First-principles data

| crystal | case | theory | remark | oxygen K-edge photoabsorption onset (defined by σ reaching 0.25 Mb) [eV] | spectral centroid E$_c$ of the oxygen K-edge absorption in the range 528 to 548 eV [eV] | position of the 1st of 4 absorption peaks at the O K edge [eV] | energy of the 2nd of 4 peaks in the O K-edge XANES [eV] | oxygen K-edge NEXAFS peak position (3rd peak out of 4) [eV] | energy position of peak 4 of 4 in the O K-edge X-ray absorption near-edge structure [eV] |
|---|---|---|---|---|---|---|---|---|---|
| reduced-density amorphous InGaZnO$_4$ (ρ = 5.24 g cm⁻³) | O atom (of a hydroxyl; neighbours Ga at 1.88 Å (which has 4 O), In at 2.15 Å (5 O); H at 0.966 Å; 0.97 Å from the defect) at interstitial H (charge +1; as a hydroxyl; nearest metals Ga at 2.4 Å, In at 2.6 Å, Zn at 3.2 Å, Zn at 3.4 Å and Ga at 3.8 Å), broadening width 1 eV, energies corrected to reproduce the experimental peak in ZnO | r²SCAN with half a core hole | such values missed their lab check; a learned potential made the glass; the structure isn't a minimum in HSE06 | 534.46 | 540.62 | 536.7 | 538.5 | 541.2 | 546.9 |